First-principles data

| Compound | Symmetry | System | Functional | Result |
|---|---|---|---|---|
| Ru3SiY2 | R-3m, no. 166 | (0001) surface | RPBE | N adsorption energy (RPBE) -1.62 eV |
| VOsIrZn | R-3m | interstitial H | r2SCAN | E_bind (single H interstitial) -1.11 eV; volume change on inserting one H atom 3.6 Å^3; difference in total cell magnetic moment (with minus without one interstitial H atom) 1.07 Bohr magnetons |
| B2Ir3K | P-3c1, no. 165 | - | r2SCAN+rVV10 | magnetization M 0.00 μB per atom |
| Cu2HgI2Te | Cmc21, no. 36 | - | r2SCAN+rVV10 | shear modulus μ 12 GPa; E 31 GPa |
| BeMoOs | Ima2, no. 46 | - | r2SCAN | density ρ 13.35 g/cc; energy relative to competing phases -39 meV atom⁻¹; cohesive energy per atom 6.09 eV/atom; DOS at E_F 0.58 per eV per atom |
| Pd2Pt4Te11 | P-3m1 | - | r2SCAN+rVV10 | shear modulus μ 23 GPa; E 60 GPa |
| copper metavanadate | Cmce, no. 64 | - | r2SCAN+rVV10 | volume 11.5 Å^3/atom |
| AgCuPd2 | P4/mmm, no. 123 | - | r2SCAN | shear modulus μ 40 GPa; E 110 GPa |